Computed values

BiHg₅Te₆ (P1, no. 1), close pair by PET-OMAD-S (machine-learned potential) => pairwise interaction energy ΔE_int (positive = repulsive) -0.185 eV
PbSn₅SiO₈ (P-4m2, no. 115), middle pair by TM (remark: doubtful: it includes the strain energy of another functional's geometry) => pairwise interaction energy ΔE_int (positive = repulsive) 0.039 eV